DFT results

Within DFT (r2SCAN), the (010) surface of SrH2PbO2Br2 [Cm] (10.1 Å film) is found to have a surface energy of 0.47 J/m².

The (100) facet of V3Mo4 [I4/mmm, No. 139] (7.6-Å-thick slab) was studied in MACE-MPA-0 (machine-learned potential), where its surface energy equals 3.35 J/m².

Within PET-MAD-S 1.6 (machine-learned potential), the (001) facet of In2ZrCl6 [C2/m, No. 12] (5.7-Å-thick slab) (remark: doubtful) is found to have a surface energy of 0.02 J/m².

Within hybrid DFT (HSE06), the (101) facet of BaAl2Te4 [P4/nbm, No. 125] (5.2-Å-thick slab) is found to have a surface energy of 0.20 J/m².